Simulation summary

formula & space group & theory & result \\
\hline
Ba$_{3}$InCmS$_{6}$ & R$\bar{3}$c & r2SCAN+rVV10 & abs(C$_{Q}$) for In 32.7 MHz; In NQR frequency ν$_{NQR}$ (highest line) 5.45 MHz; principal EFG component V$_{zz}$ at the S site 4.88 ×10²¹ V/m²; EFG asymmetry parameter η at the S site 0.18; abs(C$_{Q}$) for S 8.19 MHz; S NQR frequency ν$_{NQR}$ (highest line) 4.12 MHz \\
Y2CoRhO6 & P21/c & r2SCAN+U & magnetic moment 0.00 μ_B/atom \\
Ba$_{6}$GeP$_{2}$ & C2/m & r2SCAN+rVV10 & mean Bader atomic volume of barium 43.4 Å^3; mean Bader atomic volume of germanium 62.2 Å^3; mean Bader atomic volume of phosphorus 49.4 Å^3 \\
strontium cobalt germanide (SrCo$_{3}$Ge$_{2}$) & P6$_{3}$/mmc & r2SCAN meta-GGA & resistivity–mean free path product along the worst axis 108 ×10⁻¹⁶ Ω m² \\
copper zinc germanide (Cu$_{6}$Zn$_{3}$Ge) & P2$_{1}$/m & r2SCAN meta-GGA & mean Bader atomic volume of copper 12.2 Å^3; mean Bader atomic volume of zinc 12.2 Å^3; mean Bader atomic volume of germanium 15.0 Å^3 \\
intermetallic Th$_{5}$Bi$_{3}$ & P6$_{3}$/mcm & r2SCAN+rVV10 & Th 6d contribution to N(E$_{F}$) in states per eV per Th atom 1.20; Th 5f contribution to N(E$_{F}$) in states per eV per Th atom 0.48; Bi 6s contribution to N(E$_{F}$) in states per eV per Bi atom 0.025; Bi 6p contribution to N(E$_{F}$) in states per eV per Bi atom 0.17 \\
strontium nickel oxide (Sr$_{4}$NiO$_{6}$) & R$\bar{3}$c & r2SCAN+U & principal EFG component V$_{zz}$ at the Ni site -0.029 ×10²¹ V/m²; EFG asymmetry parameter η at the Ni site 0.00; abs(C$_{Q}$) for Ni 0.114 MHz; Ni NQR frequency ν$_{NQR}$ (highest line) 0.057 MHz; principal EFG component V$_{zz}$ at the O site 12.9 ×10²¹ V/m²; EFG asymmetry parameter η at the O site 0.15 \\
intermetallic BaAu$_{2}$Sn$_{2}$ & P4/nmm & r2SCAN meta-GGA & spectral width of the indefinite-permittivity range 0.00 eV; mean interband ε″ (800–2500 nm) 25 \\